Computed values

When dhcp Nd is calculated with r2SCAN, the Bader volume averaged over Nd sites is 35.6 Å^3. We ran r2SCAN on VCrB4 (space group I-4m2) and found that its Bader volume averaged over V sites is 8.0 Å^3, its Bader volume averaged over Cr sites is 8.1 Å^3 and its Bader volume averaged over B sites is 7.6 Å^3. We ran r2SCAN on Al1 Au2 Ca2 Mg3 (space group Cm, No. 8) (remark: metallic, and in good metals electrons carry most of the heat) and found that its B/G ratio is 2.27, its speed of sound (longitudinal) is 3.94 km/s, its transverse sound velocity is 2.07 km/s, its mean sound speed is 2.32 km/s, its Debye temperature is 243 K and its theoretical minimum κ_L is 0.56 W/m-K. When CuP4O11 (space group P-1) is calculated with r2SCAN+U, the magnetic moment is 0.06 μB per atom.